crystal & space group & system & functional & result \\
\hline
CuY$_{2}$S$_{4}$ & I4/mmm, tetragonal & - & SevenNet-0 (machine-learned potential) & volume per atom 20.4 Å^3/atom \\
orthorhombic SiS$_{2}$ & - & pressurized to 2 GPa & DFT-LDA & calculated band gap E$_{g}$ 2.13 eV \\